Simulation summary

According to DFT-PBE, CuAgGa2Se4 [I-4] has an energy of mixing from AgGaSe2 and CuGaSe2 in the I-42d structure of 8.382 meV/atom and a highest zone-centre vibration of the computed cell of 240.3 cm⁻¹.